DFT results

When Sr2Pb4Te3Se3 (C2/m) is calculated with DFT (LDA) (remark: doubtful: it includes the strain energy of another functional's geometry), the energy of mixing from SrPb2Te3 and SrPb2Se3 in the P-3m1 structure is 22.37 meV/atom.
We ran DFT-HSE06 on a neutral oxygen-site vacancy (V_O) (2-fold site) in KLaTi2O6 (C2/m, #12) (30-atom supercell) and found that its theoretical widest gap near the Fermi level is 3.733 eV and its theoretical gap between filled and empty levels is 1.480 eV.
When the (010) facet of Zr2ZnAl (Amm2, #38) (10.1 Å thick) is calculated with DFT (LDA), the work function is 3.56 eV.
We ran DFT-HSE06 on the (010) facet of SnGe3 (Imm2, #44) (6.8-Å-thick slab passivated with hydrogen) and found that its theoretical band gap is 0.57 eV.
When a neutral copper antisite on the tin site (Cu_Sn) in PdCuSn4 (Fmmm, #69) (24-atom supercell) is calculated with N12, the density of states within about 0.4 eV of the Fermi level is 0.427 states/eV per atom.
When ZrGe2N4 (I-42d) is calculated with DFT-PBEsol, the electron effective mass is 0.68 m_e.
We ran DFT-r2SCAN on Pd3NiSi4 (Pm, #6) and found that its density is 7.217 g/cm³, its mean distance to the nearest neighbour is 2.378 Å, its lattice constant a is 5.480 Å, its lattice constant b is 3.417 Å, its lattice constant c is 6.026 Å and its β of the conventional cell is 90.18 °.
When Ti substituting for Te in TeO3 (R-3c) (1 in 8) is calculated with MACE-MPA-0 (machine-learned potential), the substitution energy is -3.94 eV.
We ran AM05 on fluorine incorporated on the oxygen sublattice (F_O) (site 2 of 8) in Ga3AlSiO8 (Cm, #8) (sublattice concentration 1/16) (remark: doubtful: it includes the strain energy of another functional's geometry) and found that its substitution energy is 1.46 eV.
When Ag substituting for Pd (site 1 of 7) in Pd14ZnAs (Amm2) (1 in 28) is calculated with PET-OMAD-S (machine-learned potential), the substitution energy is -0.09 eV.
When the (11-20) surface of Nb4SnC2S (P-6m2) (8.1 Å film) is calculated with DFT-HSE06, the density of states within about 0.2 eV of the Fermi level is 0.460 states/eV per atom.
We ran DFT-r2SCAN on the (010) facet of TiPd (P21/m, #11) (13.6 Å thick) and found that its work function is 4.16 eV.
We ran HISS+SOC on the (010) facet of WRuCu2Al6 (Amm2, #38) (8.5 Å thick) (remark: doubtful: it includes the strain energy of another functional's geometry) and found that its surface energy is 1.49 J/m2.
When the (100) facet of Sr2Cu2CoO2S2 (I4/mmm, #139) (7.6 Å thick) is calculated with DFT-PBEsol, the work function is 3.88 eV.
We ran PET-OMat-S (machine-learned potential) on CrAu8 (I4/mmm) and found that its volume is 17.6 Å³/atom.
When La2CoAg (P21/m, #11) is calculated with DFT-PBEsol, the formation energy is -0.16 eV/atom.
When Ta substituting for Sr in Sr2AlNbO6 (Fm-3m) (1 in 8) is calculated with PBE0 (remark: doubtful), the theoretical widest gap near the Fermi level is 2.521 eV.
When cadmium incorporated on the indium sublattice (Cd_In) (site 1 of 3) in Sr5In3 (Fmmm, #69) (sublattice concentration 1/12) is calculated with DFT-PBEsol, the substitution energy is 0.47 eV.
We ran DFT-r2SCAN on a neutral Ba vacancy in Ba2Ag4SbAs3 (P-4m2) (30-atom cell, from the pure elements) and found that its formation energy is 4.44 eV.
When a neutral rhodium-site vacancy (V_Rh) (site 3 of 5) in Rh14CuAl (P4/mmm, #123) (32-atom supercell) is calculated with DFT-r2SCAN, the density of states within about 0.4 eV of the Fermi level is 1.259 states/eV per atom.
When the (101) facet of Sc3Cu2 (P4/mmm, #123) (12.6 Å thick) is calculated with DFT-PBEsol, the surface energy is 1.63 J/m2.
We ran DFT-PBEsol on MgWSe4 (P2/c, #13) and found that its volume is 23.1 Å³/atom.
When Hf2Ti3VN6 (Pm, #6) is calculated with DFT-r2SCAN, the spin polarisation near the Fermi level is 8.96 % and the largest spin moment on one atom is 1.792 μB.
We ran DFT-HSE06 on the (100) facet of ScAl2Si (I-4m2, #119) (5.8 Å thick) and found that its theoretical band gap is 0.00 eV.
When the (11-20) facet of SrIn2P2 (R-3m, #166) (6.1 Å thick) is calculated with DFT-HSE06, the theoretical smallest direct gap is 0.309 eV.
We ran optB88-vdW on Rh2Ag2Cu10TaAl (Fmm2, #42) (remark: doubtful: it includes the strain energy of another functional's geometry) and found that its energy of mixing from RhAgCu5Al and RhAgCu5Ta in the Pmm2 structure is 13.55 meV/atom.
When Ba8Sn3GeP8 (P1, #1) is calculated with PET-MAD-S 1.6 (machine-learned potential), the bulk modulus is 37 GPa.
We ran HISS on the (101) facet of Nb2Ni (I4/mcm, #140) (11.4 Å thick) (remark: doubtful: it includes the strain energy of another functional's geometry) and found that its surface energy is 2.82 J/m2.
When LaAuAl (Imm2, #44) is calculated with DFT-PBEsol, the elastic Debye temperature is 222.8 K.
When the (001) facet of Pd8AuZn2 (C2/m, #12) (17.8 Å thick) is calculated with HSE12 (remark: doubtful: it includes the strain energy of another functional's geometry), the surface energy is 1.55 J/m2.
When a neutral bismuth antisite on the gold site (Bi_Au) (site 2 of 2) in Au4In10Bi (P-1, #2) (supercell size: 30 atoms, reference: pure elements) is calculated with r2SCAN+SOC (remark: doubtful: it includes the strain energy of another functional's geometry), the formation energy is 1.75 eV.
When bismuth incorporated on the titanium sublattice (Bi_Ti) in K2TiS3 (C2/c, #15) (sublattice concentration 1/4) is calculated with DFT-PBEsol (remark: doubtful), the net spin moment of the cell is 0.332 μB and the largest spin moment on one atom is 0.025 μB.